orthorhombic NbW₃Mo₂(001) [Imma, orthorhombic], 9.0 Å film by GGA-PBEsol → work function Φ 4.71 eV
AuBi, thin film exposing the (001) face, about 12 Å thick by SG4 → work function Φ 4.33 eV
trigonal La₂Pd₆B(0001) [P3̄m1, trigonal], 21.2 Å film by HSE12s → work function Φ 3.80 eV
rhombohedral IrCu₃(112̄0) [R3̄m, rhombohedral], 7.8 Å film by GGA-PBEsol → work function Φ 4.57 eV
TaW2 [C2/m], (001) surface, 6.1 Å film by N12 → work function Φ 3.60 eV
WTiO4, (110) film, about 7 Å thick ({100} on the underlying tetragonal axes) by WC (remark: doubtful) → work function Φ 4.63 eV
tetragonal Ag₂CuSnSe₄(100) [I4̄2m, tetragonal], 8.5 Å film by r²SCAN → work function Φ 5.17 eV
rhombohedral La₂RuSi(112̄0) [R3m, rhombohedral], 4.2 Å film by r²SCAN → work function Φ 3.25 eV
orthorhombic LaAuZn₂(001) [Cmcm, orthorhombic], 6.8 Å film by GGA-PBEsol → work function Φ 3.95 eV
tetragonal Ta₂WCu(110) [P4/mmm, tetragonal], 11.5 Å film by HSE → work function Φ 4.90 eV
monoclinic aluminum arsenate(100) [P2₁, monoclinic], 13.3 Å film by DFT-LDA (remark: doubtful: a missing or small moment may come from starting with too little spin, or none) → work function Φ 7.61 eV
hexagonal ZrCuAl(112̄0) [P6̄m2, hexagonal], 6.3 Å film by r²SCAN → work function Φ 4.19 eV